Compound	Symmetry	Functional	Computed Eg (direct) [eV]
LiNaBi₂Te₄	P2/m	DSH	1.693